Within DFT (r2SCAN), As on Ga's site in GaAl7N8 (Cm) (an ordered alloy) is found to have a N$_{unpaired}$ (q = +2) of 0.0, a N$_{unpaired}$ (q = 0) of 0.0, a N$_{unpaired}$ (q = -1) of 1, a N$_{unpaired}$ (q = -2) of 0.0 and an As site-projected magnetic moment inside the PAW augmentation sphere, defect charge -1 of 0.27 Bohr magnetons.
Within DFT (r2SCAN), the Ru$_{\mathrm{Ti}}$ defect in cubic perovskite TiSrO$_{3}$ (remark: the spin is unsure) is found to have a N$_{unpaired}$ (q = -2) of 0.0, a Ru site-projected magnetic moment inside the PAW augmentation sphere, defect charge +3 of 0.69 Bohr magnetons, a Ru site-projected magnetic moment inside the PAW augmentation sphere, defect charge +2 of 1.32 Bohr magnetons, a Ru site-projected magnetic moment inside the PAW augmentation sphere, defect charge +1 of 1.97 Bohr magnetons, a Ru site-projected magnetic moment inside the PAW augmentation sphere, defect charge 0 of 1.44 Bohr magnetons and a Ru site-projected magnetic moment inside the PAW augmentation sphere, defect charge -1 of 0.80 Bohr magnetons.